DFT results

| Compound | Case | Method | Remark | Isotropic component of the ¹⁷⁷Hf hyperfine tensor [MHz] | ¹⁷⁷Hf anisotropic hyperfine parameter b (A∥ = a + 2b) [MHz] |
|---|---|---|---|---|---|
| ferroelectric orthorhombic HfO₂ | Ti_{Hf}–Al_{Hf} center, charge 0, spin 1/2, about C1 symmetry, nucleus: Hf with 7 O at 2.06 to 2.32 Å, 3.54 Å from the atom with the most spin | r2SCAN on HSE06 geometries | a lower, rearranged state exists; the electron may be partly the host's own; the isotropic part lacks core polarization | -5.21 | 0.29 |